According to DFT-r2SCAN, Nb4Mn2Si5 in Ibam has an electrons per atom (filled shells, Nb 4d) of 4.5, a band centre from the Fermi level (filled shells, Nb 4d) of -2.76 eV, an electrons per atom (filled shells, Mn 3d) of 5.9, a band centre from the Fermi level (filled shells, Mn 3d) of -2.51 eV, an electrons per atom (filled shells, Si 3p) of 2.8 and a band centre from the Fermi level (filled shells, Si 3p) of -3.99 eV.

At the r²SCAN+rVV10 level, Cu6NbWTe8 in P-4m2 shows a nearest neighbours (Cu–Te) of 2.57 Å, a nearest neighbours (W–Te) of 2.62 Å and a nearest neighbours (Nb–Te) of 2.66 Å.

According to r²SCAN+rVV10, Cs3PtP2 in C2/c has a permittivity at 633 nm (ε1) of 6.8 and a permittivity at 633 nm (ε2) of 5.9.

At the r²SCAN+rVV10 level, Sn3AsSe2 in I4/mmm shows a states at Fermi level with spin-orbit coupling of 0.30 per eV per atom.